| Compound | Symmetry | System | Theory | Computed energy gap [eV] |
|---|---|---|---|---|
| ordered Mg₀.₈₇₅Cd₀.₀₆₂₅Zn₀.₀₆₂₅O | I4/mmm, tetragonal | - | DFT-HSE06 | 4.77 |
| Al4GeSb2Te | I-42m | - | DFT-HSE06 | 1.58 |
| Bi₂CaTe₄ | R-3m, rhombohedral | start: r²SCAN | GW (G0W0 from r2SCAN) | 1.36 |
| sodalite-type Al₆Ca₄O₁₃ | - | - | DFT-HSE06 | 5.56 |
| Mg2Ga2Se4S | P-3m1 | - | an optimally tuned hybrid with spin-orbit coupling | 2.06 |
| ThMo2Si2C | P4/mmm | - | DFT-r2SCAN | 0.00 |
| AsKNa₂O₄ | I-42m, tetragonal | - | DD-r2SCANH with spin-orbit coupling | 8.07 |
| ordered Zr₀.₇₅Ti₀.₂₅O₂ | Fmm2, orthorhombic | - | DFT-HSE06 | 5.19 |
| CdCu₂Se₃SiTe | Cm, monoclinic | - | DFT-HSE06 | 1.40 |
| InGeS3 | P-31m | - | DFT-HSE06 | 2.35 |
| Cd2ZnS3 | Imm2 | - | DFT-HSE06 | 2.37 |
| GaAsO4 | C2221 | - | r2SCANh | 5.22 |